Cd4HgSSe4 (R3m), +0.8% biaxial strain in the (0001) plane
functional: PET-MAD-S 1.6 (machine-learned potential)
lowest q = 0 optical phonon frequency ν_opt (minus sign if imaginary): 20.22 1/cm

In3GaSeS3 (Pm), -3% biaxial strain in the (001) plane
functional: PET-OMat-S (machine-learned potential)
remark: without LO-TO splitting
highest Γ-point phonon frequency: 326 1/cm

LaCdRbF6 (P312)
functional: r2SCAN meta-GGA
calculated band gap: 5.8 eV

NiZrSb (P63mc)
functional: DFT (PBEsol)
enthalpy of formation: -0.7 eV per atom

Ge2SSe (R-3m)
functional: DFT-LDA
enthalpy of formation: -0.3 eV per atom

Mg5ZnS2Te4 (P3m1)
functional: PET-OMAD-S (machine-learned potential)
enthalpy of formation: -0.9 eV per atom

HfWSi (Pnma)
functional: r2SCAN+SOC
near-Fermi-level density of states (DOS, window half-width ≈ 0.4 eV): 0.353 states/eV per atom

Al2GaIn2N5 (I-4m2)
functional: DFT (PBEsol)
bulk modulus K: 170 GPa

AuGaSe2 (C2/m)
functional: DFT (PBEsol)
cell parameter a: 6.565 Å
lattice constant b: 3.791 Å
c: 7.814 Å
calculated density: 7.551 g cm⁻³
⟨dNN⟩: 2.439 Å
mean Ga–neighbor distance (6 nearest neighbors): 2.576 Å

RhAgTl2H6 (P-3m1)
functional: PET-OMAD-S (machine-learned potential)
cell volume per atom: 13 Å3/atom

GaNiTa (F-43m)
functional: PBE0-1/3
calculated band gap: 1.3 eV

Hf3CO2 (Immm), +2% biaxial strain parallel to (001), zero out-of-plane strain
functional: r2SCAN meta-GGA
remark: without LO-TO splitting
highest Γ-point phonon frequency: 682 1/cm

AuBaSi2P3 (P21/m)
functional: AM05
direction-averaged hole mass mh (harmonic mean): 0.445 mₑ

NbScCa2O6 (R-3), at the lattice parameters of Sr2ScNbO6
functional: HSE06 hybrid DFT
lowest q = 0 optical phonon frequency ν_opt (minus sign if imaginary): -67.35 1/cm

Al3CuCa2 (R-3m)
functional: r2SCAN meta-GGA
near-Fermi-level density of states (DOS, window half-width ≈ 0.2 eV): 0.451 states/eV per atom
Drude ħω_p (rms average over x, y and z): 4.930 eV
ab-plane unscreened plasma frequency: 5.118 eV
unscreened plasma frequency along c: 4.532 eV
direction-averaged ρλ: 14.34 10⁻¹⁶ Ω m²
basal-plane ρλ: 13.60 10⁻¹⁶ Ω m²

RbBrF2 (P63/mmc), under biaxial strain of -2% in the (0001) plane
functional: r2SCAN meta-GGA
remark: without LO-TO splitting
highest Γ-point phonon frequency: 505 1/cm